We ran r2SCAN+rVV10 on ordered Cs0.5Li0.5N3 in I-42d and found that its D_calc is 2.56 g/cm3, its formation energy ΔEcp relative to the most competing phases is 40 meV/atom and its cohesion energy is 4.11 eV per atom. When Ca2BN2Cl in R-3m is calculated with r²SCAN, the electronic contribution to the dielectric constant is 3.33, the frequency of the lowest-lying optic mode at the zone centre is 80 cm⁻¹ and the top of the phonon spectrum at Γ with the LO–TO correction applied is 1842 cm⁻¹. When CsHgScSe3 in P21/m is calculated with r2SCAN+rVV10, the cell volume per atom is 29.8 Å³ per atom. When Ag9Cu8Ga21O36 in P-3m1 is calculated with r²SCAN, the cell volume per atom is 11.6 Å³ per atom.